Simulation summary

cubic Ni₂CoPd [F4̄3m, cubic] by PBEsol -> net magnetic moment μ 0.85 μ_B/atom
Ti₂MgO₄ spinel [Fd3̄m, cubic] by PBEsol -> net magnetic moment μ 0.05 μ_B/atom
Cu2ZnSnO4 [P-3m1], +0.75% biaxial strain in the (0001) plane by AM05 -> net magnetic moment μ 0.00 μ_B/atom
monoclinic Cu₃Al₃InSc₂O₁₂ [Cm, monoclinic] by LAK -> net magnetic moment μ 0.14 μ_B/atom
triclinic Sn₂NiBa₂O₇ [P1, triclinic] by r²SCAN -> net magnetic moment μ 0.17 μ_B/atom
orthorhombic NiFeB [Fmmm, orthorhombic], uniaxial [001] strain of +3% by LDA (VWN) -> net magnetic moment μ 0.45 μ_B/atom
orthorhombic NiCo₂Fe [Pmmm, orthorhombic] by PBEsol -> net magnetic moment μ 1.58 μ_B/atom
orthorhombic Ni₉Fe₂Mn [Cmmm, orthorhombic], under biaxial strain of +3% in the (100) plane, other dimensions fixed by PBE -> net magnetic moment μ 1.23 μ_B/atom